{"formula": "zinc selenide", "case": "V_Se–V_Se complex, in its lowest form at each charge", "xc": "HSE06", "remark": "energies and stresses disagree on it; not checked against measurements", "dε(+2/0)/dP, referenced to the VBM [meV/GPa]": -90, "shift per unit pressure of the (+2/0) trap depth measured from the conduction band edge, E_C − E_T [meV/GPa]": 162}
{"formula": "alpha-quartz silica", "sg": "P3221", "case": "Ge_Si–Mg_Si complex, in its lowest form at each charge", "xc": "HSE06", "remark": "depends on the cell's size; its two charges lie on unlike sites or axes; not checked against measurements", "dε(0/-1)/dP, referenced to the VBM [meV/GPa]": -88, "shift per unit pressure of the (0/-1) trap depth measured from the conduction band edge, E_C − E_T [meV/GPa]": 193}
{"formula": "rhombohedral lanthanum aluminate", "sg": "R-3c", "case": "Ca_La–Mg_Al complex, in its lowest form at each charge", "xc": "DD-r²SCAN", "remark": "rough, as the host's stress is far from linear; the pair may not be bound; not checked against measurements", "dε(0/-2)/dP, referenced to the VBM [meV/GPa]": -6, "shift per unit pressure of the (0/-2) trap depth measured from the conduction band edge, E_C − E_T [meV/GPa]": -3}
{"formula": "HZO", "sg": "Pc", "case": "Si_Hf–W_Hf complex, an ordered alloy, in its lowest form at each charge", "xc": "HSE06", "remark": "energies and stresses disagree on it; not checked against measurements", "dε(+2/+1)/dP, referenced to the VBM [meV/GPa]": 11, "shift per unit pressure of the (+2/+1) trap depth measured from the conduction band edge, E_C − E_T [meV/GPa]": 0}